First-principles data

Within r2SCAN+rVV10, the (10-14) surface of Sr4Ga8Ge15 (R3) (remark: perhaps lowered by a distortion) is found to have a surface energy γ of 0.95 J m-2.
Within r2SCAN with independent particles and r2SCANh's gap, at long wavelengths, InGa2N3 (indium gallium nitride) (Cc) (gap: own, wavelength: 1550, thickness: 500) is found to have a static refractive index in the independent-particle approximation of 2.39 and an IPA birefringence Δn(0) in the static limit of 0.016.